* B3CFeMn3 in No. 6, +0.8% biaxial strain parallel to (001): DFT-HSE06 (remark: doubtful: it relaxed to a cell whose proportions differ from the given one's by over 8%) net moment 1.51 μB per atom
* UAu2Sn in R-3m: DFT-r2SCAN net moment 0.00 μB per atom
* CoGaNi2 in No. 123, -1% biaxial strain parallel to (001): AM05 net moment 0.45 μB per atom
* Ni5Rh4Ru in No. 156, +1.5% biaxial strain parallel to (0001): DFT-r2SCAN net moment 0.56 μB per atom
* Co2InY2 in No. 127: DFT-PBEsol (remark: doubtful) net moment 0.14 μB per atom
* Ruddlesden–Popper Cr3O10Sr4, +1.6% biaxial strain parallel to (001): DFT-PBEsol (remark: not the ground state) net moment 0.35 μB per atom
* BiCoRh2 in No. 139: WC net moment 0.53 μB per atom
* CaFeO2 in P4/mmm: TPSS net moment 0.77 μB per atom
* half-Heusler AuDyPb: MS-B86bl net moment 1.60 μB per atom
* CaCr2In4 in I4/mmm: DFT-r2SCAN (remark: not the ground state) net moment 1.08 μB per atom
* FePd2Rh in No. 123: WC net moment 1.11 μB per atom
* MnNi4Pd in No. 216, FM configuration: BEEF-vdW net moment 1.06 μB per atom
* Cl3CoCs in No. 194: HSE03 net moment 0.60 μB per atom
* Al3CrNi2 in No. 123, +1% biaxial strain parallel to (001): DFT-PBEsol (remark: not the ground state) net moment 0.00 μB per atom
* FeMoO4 in No. 63: DFT-r2SCAN net moment 0.67 μB per atom
* Cu4Ti3 in No. 139, uniaxially strained by +1.5% along [110]: SOGGA net moment 0.05 μB per atom
* CoFe5MnNi in No. 71, +3% biaxial strain parallel to (001): DFT-r2SCAN net moment 2.40 μB per atom
* PtU in No. 63, +3.6% (001) biaxial strain, out-of-plane dimension fixed: DFT (LDA) (remark: doubtful: a label or description may not fit the structure that was computed) net moment 0.49 μB per atom [observed: unstrained PtU (CrB type, Cmcm): saturation moment per atom 0.1 μB (approximate, magnetization)]
* FeIr3 in No. 194: DFT (LDA) (remark: not the ground state) net moment 0.00 μB per atom
* AsFe2Ni9 in No. 123, at p = 5 GPa: DFT-PBEsol net moment 0.84 μB per atom
* AsBaMn2P in No. 107: rMS-RPBEl net moment 0.72 μB per atom
* TiCoPtZn in F-43m, on the lattice of TiCoNiZn: DFT-r2SCAN net moment 0.25 μB per atom
* FeGeAl in I4mm: DFT (LDA) net moment 0.28 μB per atom
* Co2Ni3Pt2 in No. 12: DFT-r2SCAN net moment 1.00 μB per atom
* MnPb4 in Fmmm, +2% biaxial strain in the (001) plane: DFT-r2SCAN (remark: not the ground state) net moment 0.00 μB per atom
* FeLu2O4 in No. 139, with the lattice vectors of La2FeO4: PBEsol+SOC net moment 0.44 μB per atom
* CoNi6Sb in No. 123: GAM net moment 0.56 μB per atom
* Al5Fe4Pt in No. 123: DFT-PBEsol net moment 0.19 μB per atom
* AsCr2 in No. 225: DFT-r2SCAN (remark: not the ground state) net moment 2.30 μB per atom
* Cl5MnSc in No. 15, AFM ↑↓↑↓: HSEsol net moment 0.00 μB per atom
* NPuTe in No. 129: DFT-PBEsol net moment 1.16 μB per atom
* FeCo8 in I4/mmm, +1.6% uniaxial strain along [100], other dimensions held: DFT-r2SCAN net moment 1.90 μB per atom